Simulation summary

Calculations on monoclinic Sc6Ge2PSe3 in C2/m with r2SCAN yield a real part of the dielectric constant at a wavelength of 633 nm of 4.5 and an imaginary part of the dielectric constant at a wavelength of 633 nm of 14.
Calculations on tetragonal Nb2NiAu in P4/mmm with r2SCAN yield a real part of the dielectric constant at a wavelength of 633 nm of -9.8 and an imaginary part of the dielectric constant at a wavelength of 633 nm of 18.
With r2SCAN, we obtain for tetragonal MnNi8 in I4/mmm a real part of the dielectric constant at a wavelength of 633 nm of -6.0 and an imaginary part of the dielectric constant at a wavelength of 633 nm of 26.
With r2SCAN, we obtain for orthorhombic Y6Ir5 in Immm a real part of the dielectric constant at a wavelength of 633 nm of -5.7 and an imaginary part of the dielectric constant at a wavelength of 633 nm of 9.8.
Calculations on tetragonal La2ZrIr4Ge3 in P-4m2 with r2SCAN yield a real part of the dielectric constant at a wavelength of 633 nm of 9.9 and an imaginary part of the dielectric constant at a wavelength of 633 nm of 14.
With r2SCAN, we obtain for rhombohedral TaNb2C2 in R-3m a real part of the dielectric constant at a wavelength of 633 nm of -0.14 and an imaginary part of the dielectric constant at a wavelength of 633 nm of 21.
With r2SCAN, we obtain for tetragonal La2Ni4PdSb3 in P-4m2 a real part of the dielectric constant at a wavelength of 633 nm of 1.6 and an imaginary part of the dielectric constant at a wavelength of 633 nm of 14.
With r2SCAN, we obtain for rhombohedral Hf2CuAl3 in R-3m a real part of the dielectric constant at a wavelength of 633 nm of 4.1 and an imaginary part of the dielectric constant at a wavelength of 633 nm of 18.
With r2SCAN, we obtain for tetragonal Nb2Rh3Zn in P4/mmm a real part of the dielectric constant at a wavelength of 633 nm of -1.4 and an imaginary part of the dielectric constant at a wavelength of 633 nm of 31.
With r2SCAN, we obtain for YSc4S4 in C2/m a real part of the dielectric constant at a wavelength of 633 nm of -10 and an imaginary part of the dielectric constant at a wavelength of 633 nm of 10.
With r2SCAN, we obtain for tetragonal Au2PtIn in P4/mmm a real part of the dielectric constant at a wavelength of 633 nm of -0.83 and an imaginary part of the dielectric constant at a wavelength of 633 nm of 15.
Calculations on monoclinic MgAg4Al3 in C2/m with r2SCAN yield a real part of the dielectric constant at a wavelength of 633 nm of -9.1 and an imaginary part of the dielectric constant at a wavelength of 633 nm of 31.
With r2SCAN, we obtain for tetragonal Ca5Au2Zn in I4/mcm a real part of the dielectric constant at a wavelength of 633 nm of -12 and an imaginary part of the dielectric constant at a wavelength of 633 nm of 10.
With r2SCAN+rVV10, we obtain for Ni2PdTe6 in P-31m a real part of the dielectric constant at a wavelength of 633 nm of -15 and an imaginary part of the dielectric constant at a wavelength of 633 nm of 22.
With r2SCAN, we obtain for BaInSn6 in Amm2 a real part of the dielectric constant at a wavelength of 633 nm of -18 and an imaginary part of the dielectric constant at a wavelength of 633 nm of 24.
Calculations on orthorhombic In2Ga4Al in Cmmm with r2SCAN yield a real part of the dielectric constant at a wavelength of 633 nm of -55 and an imaginary part of the dielectric constant at a wavelength of 633 nm of 17.